W2Se3Te (Pmn21), sheet, 2 layers / r²SCAN (remark: doubtful) / mean electron mass: 0.51 m_e
ordered W0.25Mo0.75S0.75Se1.25 (P3m1, no. 156), neutral Vac(S) (site 3 of 3), 36-atom cell / GFN1-xTB (tight binding) / computed widest gap near the Fermi level: 0.520 eV / computed gap between filled and empty levels: 0.520 eV
NbWMoSi6 (Fmm2, no. 42) / GGA-PBEsol / volume: 13.7 Å³/atom
aluminum arsenide, (110)-oriented slab, about 14 Å thick / GGA-PBEsol / lattice constant a: 4.020 Å / lattice constant b: 5.685 Å / mean distance to the nearest neighbour: 2.446 Å / height between the outermost atoms: 12.51 Å